DFT results

Antimony-121 Mössbauer spectra of La2Ba2Sb2O (I4/mmm) was studied in r2SCAN+rVV10, where its isomer shift against InSb (Sb) equals 1.41 mm/s, its quadrupole coupling (Sb) equals 0.02 mm/s, its field gradient Vzz (Sb) equals -0.055 ×10²¹ V/m² and its field gradient's asymmetry (Sb) equals 0.00.

Antimony-121 Mössbauer spectra of Ti2CSb (R-3m) was studied in r2SCAN, where its isomer shift against InSb (Sb) equals -0.42 mm/s, its quadrupole coupling (Sb) equals 12.14 mm/s, its field gradient Vzz (Sb) equals -27.7 ×10²¹ V/m² and its field gradient's asymmetry (Sb) equals 0.00.

The 121Sb Mössbauer spectrum of Hf4C2SbS (P-6m2) was studied in r2SCAN, where its isomer shift against InSb (Sb) equals 0.55 mm/s, its quadrupole coupling (Sb) equals 6.45 mm/s, its field gradient Vzz (Sb) equals -14.7 ×10²¹ V/m² and its field gradient's asymmetry (Sb) equals 0.00.

The 121Sb Mössbauer spectrum of Pd2Pt7CuSb2 (Cmmm) was studied in r2SCAN, where its isomer shift against InSb (Sb) equals 0.37 mm/s, its quadrupole coupling (Sb) equals 0.77 mm/s, its field gradient Vzz (Sb) equals -1.75 ×10²¹ V/m² and its field gradient's asymmetry (Sb) equals 0.58.

Within r2SCAN, antimony-121 Mössbauer spectra of Mn5Sb4 (I4/m) is found to have an isomer shift against InSb (Sb) of -0.24 mm/s, a quadrupole coupling (Sb) of 3.00 mm/s, a field gradient Vzz (Sb) of -6.85 ×10²¹ V/m² and a field gradient's asymmetry (Sb) of 0.01.

The 121Sb Mössbauer spectrum of Ba6Sb2PBr3 (C2/m) was studied in r2SCAN+rVV10, where its isomer shift against InSb (Sb) equals 1.17 mm/s, its quadrupole coupling (Sb) equals -2.37 mm/s, its field gradient Vzz (Sb) equals 5.40 ×10²¹ V/m² and its field gradient's asymmetry (Sb) equals 0.02.

Within r2SCAN, antimony-121 Mössbauer spectra of Bi2Zr4Sb (I-42d) is found to have an isomer shift against InSb (Sb) of 1.99 mm/s, a quadrupole coupling (Sb) of -2.35 mm/s, a field gradient Vzz (Sb) of 5.37 ×10²¹ V/m² and a field gradient's asymmetry (Sb) of 0.00.

Within r2SCAN, antimony-121 Mössbauer spectra of Ba4GeSb (C2/c) is found to have an isomer shift against InSb (Sb) of 0.97 mm/s, a quadrupole coupling (Sb) of -2.70 mm/s, a field gradient Vzz (Sb) of 6.17 ×10²¹ V/m² and a field gradient's asymmetry (Sb) of 0.58.